Crystal & Symmetry & Method & As 4p orbital occupancy per atom & As 4p-band center vs. E$_F$ (occupied states) [eV] \\
\hline
monoclinic As$_2$Ba$_2$Pd$_3$ & P2$_1$/c, no. 14 & r²SCAN+rVV10 & 4.1 & -3.26 \\